DFT results

r2SCAN meta-GGA run on near-interface Si_C defect in SiO2/4H-SiC(1-100), on the 4H-SiC side, 2.1 Å from interface 2, site with 4 Si nearest neighbors (remark: one site in one model; includes a wider rearrangement of the stack; its depth differs with its charge; the same calculation in HSE06 missed its lab check) finished: thermodynamic transition level ε(+2/0) relative to the 4H-SiC valence band maximum = 0.38 eV